compound, symmetry, case, functional, remark, result
CLiLuO6Si, "R3, no. 146", -, r2SCAN+D3(BJ)-ATM, -, ΔHf -2.55 eV/atom
BaGa2In2, "I4/mmm, no. 139", (110)-plane biaxial strain: +3.6%, r²SCAN, without LO-TO splitting, highest Γ-point phonon frequency 179 1/cm
Al5Ni, "P-3m1, no. 164", -, GGA-PBEsol, -, DOS within ~0.2 eV of EF 0.395 states/eV per atom
As2Ga3P, "P3m1, no. 156", "+1.5% [0001] uniaxial strain, lateral dimensions fixed", TASK, -, calculated energy band gap 1.77 eV
Al4P2AsSb, R3m, -1.5% biaxial strain in the (0001) plane, r2SCAN50, -, calculated minimum vertical band gap 3.704 eV
Hf2Se3Te3Ti, "P3m1, no. 156", at p = 1.5 GPa, r2SCAN+D3(BJ), -, lowest ω_opt(Γ) (< 0 if imaginary) 22.38 1/cm
Cs4Li4PoTe3, "I4mm, no. 107", -, DD-r2SCANH, -, calculated energy band gap 3.70 eV
Cd4SnTe5, "Immm, no. 71", -, GGA-PBEsol, -, DOS within ~0.2 eV of EF 0.182 states/eV per atom; Hill-averaged shear modulus GH 26.72 GPa; E_VRH 68.99 GPa; polycrystalline Poisson's ratio ν (Hill average) 0.291; aggregate compressional wave velocity VP 3.534 km/s; polycrystalline shear wave velocity 1.919 km/s